Calculated properties

compound	symmetry	system	functional	remark	surface energy per unit area [J/m^2]
InAg6Ba2	P-3m1, No. 164	(10-10) surface plane, thickness t = 10.9 Å	BLYP	doubtful: it includes the strain energy of another functional's geometry	0.42
Zn3Sr	C2/m, No. 12	(100) surface plane, thickness t = 6.1 Å	BEEF-vdW	doubtful: it includes the strain energy of another functional's geometry	0.56
Co2NiAgAl4	Cmmm	(100) surface, 9.1 Å film	HSE	doubtful: it includes the strain energy of another functional's geometry	1.75
Pd2PtHf	Cmcm, No. 63	(001) surface plane, thickness t = 9.2 Å	HSE12s	doubtful: it includes the strain energy of another functional's geometry	1.63